crystal & symmetry & system & theory & remark & result & observed \\
\hline
AlNbO$_{6}$Sn$_{2}$ & Amm2 & - & r2SCAN meta-GGA & - & density 5.990 g/cm3; mean nearest-neighbour (NN) spacing 1.935 Å; cell parameter a 7.684 Å; b lattice parameter 5.667 Å; cell parameter along the c axis 5.772 Å; mean distance between the tin site and the 2 closest atoms 2.242 Å & - \\
CuGaPd$_{4}$ & C2/m & - & r2SCAN meta-GGA & - & density 10.91 g/cm3; mean nearest-neighbour (NN) spacing 2.571 Å; cell parameter a 10.58 Å; b lattice parameter 2.901 Å; cell parameter along the c axis 5.761 Å; conventional unit cell angle β 105.8 ° & - \\
spinel zinc gallate & Fd$\bar{3}$m & +0.8% uniaxial strain along [001] & HSE06 hybrid DFT & - & density 6.113 g/cm3; mean nearest-neighbour (NN) spacing 1.986 Å; shortest bond length from Zn to its first coordination sphere 1.984 Å; longest Zn–neighbour distance in the first coordination sphere 1.984 Å; mean transverse normal strain -0.264 % & unstrained ZnGa2O4 (spinel, Fd-3m): density 6.08 g/cm³ (X-ray density) \\
O$_{2}$PbS$_{2}$Sr$_{2}$ & C2/m & - & r2SCAN meta-GGA & - & density 5.409 g/cm3; mean nearest-neighbour (NN) spacing 2.373 Å; cell parameter a 12.33 Å; b lattice parameter 3.916 Å; cell parameter along the c axis 7.131 Å; conventional unit cell angle β 121.4 ° & - \\
ordered PbS$_{0.4}$Se$_{0.2}$Te$_{0.4}$ & I4mm & - & r2SCAN meta-GGA & - & density 7.607 g/cm3; mean nearest-neighbour (NN) spacing 2.931 Å; cell parameter a 4.421 Å; cell parameter along the c axis 32.03 Å; Pb-site bond distance averaged over the first neighbor shell 3.095 Å & - \\
Au$_{2}$InSn & Pm & Pm order with 100% unlike pairs & r2SCAN meta-GGA & - & density 11.29 g/cm3; mean nearest-neighbour (NN) spacing 2.823 Å & - \\
LiHgPS4 & I-4 & - & HSE06 hybrid DFT & - & density 3.665 g/cm3; mean nearest-neighbour (NN) spacing 2.171 Å; cell parameter a 5.948 Å; cell parameter along the c axis 9.393 Å; mean distance between the lithium site and the 4 closest atoms 2.444 Å & - \\
ordered Ca$_{0.5}$Sr$_{0.5}$InCl$_{3}$ & R3 & - & HSE06 hybrid DFT & - & density 2.883 g/cm3; mean nearest-neighbour (NN) spacing 2.847 Å; cell parameter a 7.687 Å; cell parameter along the c axis 19.25 Å; mean distance between the strontium site and the 6 closest atoms 2.892 Å & - \\
Ge$_{4}$MnNi & P4/mmm & - & r2SCAN meta-GGA & - & density 7.096 g/cm3; mean nearest-neighbour (NN) spacing 2.535 Å; cell parameter a 2.897 Å; cell parameter along the c axis 11.27 Å; mean distance between the germanium site and the 5 closest atoms 2.564 Å & - \\
Ag$_{15}$Cl$_{3}$P$_{4}$S$_{16}$ & I$\bar{4}$3d & +3% biaxial strain in the (110) plane & HSE06 hybrid DFT & - & density 4.532 g/cm3; mean nearest-neighbour (NN) spacing 2.308 Å; shortest bond length from Cl to its first coordination sphere 2.642 Å; longest Cl–neighbour distance in the first coordination sphere 2.691 Å; ε$_{⊥}$ (normal to the (110) plane) -3.704 % & - \\
CsFeSb & P4/nmm & - & DFT (PBEsol) & - & density 4.743 g/cm3; mean nearest-neighbour (NN) spacing 2.920 Å; cell parameter a 4.154 Å; cell parameter along the c axis 12.60 Å; mean distance between the iron site and the 4 closest atoms 2.550 Å & - \\
CoFePt$_{2}$ & P4/mmm & - & DFT (PBEsol) & - & density 15.91 g/cm3; mean nearest-neighbour (NN) spacing 2.636 Å; cell parameter a 2.668 Å; cell parameter along the c axis 7.406 Å; mean distance between the iron site and the 12 closest atoms 2.660 Å & - \\
Ga4TeSe5 & C2 & - & DFT (PBEsol) & - & density 5.974 g/cm3; mean nearest-neighbour (NN) spacing 2.533 Å; cell parameter a 11.47 Å; b lattice parameter 6.542 Å; cell parameter along the c axis 7.207 Å; conventional unit cell angle β 124.5 ° & - \\
ordered Cd$_{0.25}$Hg$_{0.75}$Ge$_{0.5}$Si$_{0.5}$P$_{2}$ & C2 & - & r2SCAN meta-GGA & - & density 5.457 g/cm3; mean nearest-neighbour (NN) spacing 2.318 Å; cell parameter a 8.024 Å; b lattice parameter 10.97 Å; cell parameter along the c axis 8.042 Å; conventional unit cell angle β 90.01 ° & - \\
BaZn & Pnma & - & DFT (PBEsol) & - & density 5.085 g/cm3; mean nearest-neighbour (NN) spacing 2.939 Å; cell parameter a 9.376 Å; b lattice parameter 4.598 Å; cell parameter along the c axis 6.142 Å; mean distance between the zinc site and the 9 closest atoms 3.309 Å & - \\
platinum (Pt) & - & - & DFT (PBEsol) & - & density 21.52 g/cm3; mean nearest-neighbour (NN) spacing 2.771 Å; cell parameter a 3.919 Å; mean distance between the platinum site and the 12 closest atoms 2.771 Å & density 21.45 g/cm³ (pure), a = 3.92 Å (cubic) \\
Ca5CrNi2O8 & P4/mmm & - & r2SCAN meta-GGA & - & density 4.247 g/cm3; mean nearest-neighbour (NN) spacing 2.194 Å; cell parameter a 4.553 Å; cell parameter along the c axis 9.387 Å; mean distance between the calcium site and the 6 closest atoms 2.325 Å & - \\
gallium vanadate (GaVO$_{4}$) & I4$_{1}$/a & - & r2SCAN meta-GGA & doubtful: a label or description may not fit the structure that was computed & density 4.300 g/cm3; cell parameter along the c axis 14.64 Å & - \\
Hf$_{2}$KLaO$_{6}$ & P4/mmm & - & r2SCAN meta-GGA & - & density 7.646 g/cm3; mean nearest-neighbour (NN) spacing 2.203 Å; cell parameter a 4.079 Å; cell parameter along the c axis 8.236 Å; mean distance between the hafnium site and the 6 closest atoms 2.058 Å & - \\
Hf2Ir5Mn & Amm2 & - & r2SCAN meta-GGA & - & density 18.40 g/cm3; mean nearest-neighbour (NN) spacing 2.714 Å; cell parameter a 4.517 Å; b lattice parameter 5.711 Å; cell parameter along the c axis 9.606 Å; mean distance between the hafnium site and the 12 closest atoms 2.816 Å & - \\
VTi2 & Fd-3m & - & DFT (PBEsol) & - & density 5.160 g/cm3; mean nearest-neighbour (NN) spacing 2.702 Å; cell parameter a 7.228 Å; mean distance between the titanium site and the 6 closest atoms 2.555 Å & - \\
AgCu$_{4}$Rh$_{3}$ & Cm & - & r2SCAN meta-GGA & - & density 10.53 g/cm3; mean nearest-neighbour (NN) spacing 2.598 Å; cell parameter a 18.06 Å; b lattice parameter 2.676 Å; cell parameter along the c axis 4.512 Å; conventional unit cell angle β 103.9 ° & - \\
PbPtSr & P2$_{1}$3 & -1.5% biaxial strain in the (001) plane & r2SCAN meta-GGA & - & density 9.135 g/cm3; mean nearest-neighbour (NN) spacing 2.844 Å; shortest bond length from Pt to its first coordination sphere 2.685 Å; longest Pt–neighbour distance in the first coordination sphere 2.689 Å; ε$_{⊥}$ (normal to the (001) plane) 1.731 % & - \\
AgCuGa$_{3}$Ni$_{3}$ & Pmm2 & - & r2SCAN meta-GGA & - & density 8.889 g/cm3; mean nearest-neighbour (NN) spacing 2.456 Å; cell parameter a 2.735 Å; b lattice parameter 7.365 Å; cell parameter along the c axis 5.163 Å; mean distance between the gallium site and the 12 closest atoms 2.657 Å & - \\
HMgPRa & P3m1 & - & r2SCAN meta-GGA & - & density 5.126 g/cm3; mean nearest-neighbour (NN) spacing 2.264 Å; cell parameter a 4.463 Å; cell parameter along the c axis 5.302 Å; mean distance between the phosphorus site and the 3 closest atoms 2.609 Å & - \\
Er$_{2}$NO & R$\bar{3}$m & - & DFT (PBEsol) & not the ground state & density 11.18 g/cm3; mean nearest-neighbour (NN) spacing 2.375 Å; cell parameter a 3.372 Å; cell parameter along the c axis 16.50 Å; mean distance between the erbium site and the 6 closest atoms 2.384 Å & - \\
B2 ScZn & Pm-3m & - & DFT (PBEsol) & - & density 5.080 g/cm3; mean nearest-neighbour (NN) spacing 2.861 Å; cell parameter a 3.304 Å; mean distance between the scandium site and the 8 closest atoms 2.861 Å & a = 3.35 Å (CsCl type, 298 K) \\
La3Fe2O7 & I4/mmm & - & r2SCAN meta-GGA & - & density 6.802 g/cm3; mean nearest-neighbour (NN) spacing 2.136 Å; cell parameter a 3.892 Å; cell parameter along the c axis 20.64 Å; mean distance between the iron site and the 6 closest atoms 2.009 Å & - \\
O$_{6}$ScSn$_{2}$Ta & P4/mmm & - & r2SCAN meta-GGA & - & density 6.976 g/cm3; mean nearest-neighbour (NN) spacing 2.135 Å; cell parameter a 4.039 Å; cell parameter along the c axis 8.163 Å; mean distance between the tin site and the 12 closest atoms 2.878 Å & - \\
Bi$_{2}$GeTe$_{4}$ & I$\bar{4}$m2 & - & r2SCAN meta-GGA & - & density 7.070 g/cm3; mean nearest-neighbour (NN) spacing 3.044 Å; cell parameter a 6.202 Å; cell parameter along the c axis 12.22 Å; mean distance between the bismuth site and the 6 closest atoms 3.116 Å & Bi2GeTe4 (trigonal, R-3m): density 7.512 g/cm³ (X-ray density) \\
Al$_{6}$ScY & P4/mmm & - & r2SCAN meta-GGA & - & density 3.400 g/cm3; mean nearest-neighbour (NN) spacing 2.907 Å; cell parameter a 4.167 Å; cell parameter along the c axis 8.320 Å; mean distance between the aluminum site and the 12 closest atoms 2.945 Å & - \\
FePt2Ag & P4/mmm & - & DFT (PBEsol) & - & density 15.80 g/cm3; mean nearest-neighbour (NN) spacing 2.644 Å; cell parameter a 2.758 Å; cell parameter along the c axis 7.652 Å; mean distance between the platinum site and the 12 closest atoms 2.743 Å & - \\